| Crystal | System | Method | O vib. freq. (fixed host, min. of 3 modes) [cm-1] | Middle of the three vibrational frequencies of O (host atoms fixed) [cm-1] | Vibrational wavenumber of O in the frozen host (highest of its three modes) [cm-1] |
|---|---|---|---|---|---|
| atomic O on the stepped Rh(211) surface | 1.4 O atoms/nm², most stable site | rev-vdW-DF2 | 124 | 460 | 535 |